First-principles data

According to r²SCAN, NaO2Br in C2/c, No. 15 has a hole effective mass (harmonic mean over directions) of 3.715 mₑ. At the TASK level, RhBiS in P213, No. 198 (at 3 GPa) shows a hole effective mass (harmonic mean over directions) of 0.366 mₑ. At the r²SCAN level, Ga2STe2 in Imm2, No. 44 shows a hole effective mass (harmonic mean over directions) of 0.444 mₑ, a VRH shear modulus G of 18.66 GPa, an aggregate Young's modulus Y (VRH) of 45.35 GPa, a νH of 0.215 and a longitudinal sound velocity vl (polycrystalline) of 3.255 km s⁻¹. At the TM level, Ag2TeBr6 in R-3, No. 148 (remark: doubtful) shows a hole effective mass (harmonic mean over directions) of 1.111 mₑ. At the r2SCAN+D3(BJ) level, C3H5NTe2 in P-1, No. 2 (remark: doubtful) shows a hole effective mass (harmonic mean over directions) of 2.213 mₑ. According to r²SCAN, SnSi5N8 in Pm, No. 6 (+6.75% shear strain between [010] and [001]) has a hole effective mass (harmonic mean over directions) of 1.212 mₑ, a 50th-percentile optical transition energy of 9.867 eV, a strain energy of 14.65 meV per atom and a τ of 6.133 GPa. At the r²SCAN level, Ge6SnSi3C6 in Pm, No. 6 (+2% biaxial strain in the (001) plane) shows a hole effective mass (harmonic mean over directions) of 0.404 mₑ and an average in-plane stress (tensile positive) of 6.767 GPa. According to HSE06+D3(BJ), C4O6 in P21/c, No. 14 (remark: doubtful) has a hole effective mass (harmonic mean over directions) of 4.694 mₑ. According to LDA, Al3GaSe6 in Cm, No. 8 (+3% biaxial strain in the (001) plane) has a hole effective mass (harmonic mean over directions) of 0.561 mₑ. At the r2SCAN+rVV10 level, Ba3ZrTi2O9 in Amm2, No. 38 (at 3 GPa) (remark: doubtful) shows a hole effective mass (harmonic mean over directions) of 1.393 mₑ. At the rSCAN level, BeHg3S4 in P-43m shows a hole effective mass (harmonic mean over directions) of 0.901 mₑ. According to r²SCAN, Ga2SeSTe in Cc (+3% shear strain between [010] and [001]) has a hole effective mass (harmonic mean over directions) of 0.540 mₑ, a 50th-percentile optical transition energy of 5.379 eV, a strain energy of 1.861 meV per atom and a τ of 0.698 GPa. According to r2SCAN+D3(BJ), C6H3I3 in P212121, No. 19 (at 4.5 GPa) has a hole effective mass (harmonic mean over directions) of 1.058 mₑ. According to r2SCAN+D3(BJ), C12H12N2S2 in P-1, No. 2 has a hole effective mass (harmonic mean over directions) of 1.901 mₑ. According to PBEsol+SOC, LaCO in C2/m, No. 12 (remark: doubtful) has a hole effective mass (harmonic mean over directions) of 2.144 mₑ. At the PBEsol level, Sn3PtS7Te in R3m, No. 160 (+3% uniaxial strain along [0001], other dimensions held) shows a hole effective mass (harmonic mean over directions) of 0.872 mₑ, a strain energy of 6.566 meV per atom and a uniaxial stress (tension positive) of 2.966 GPa.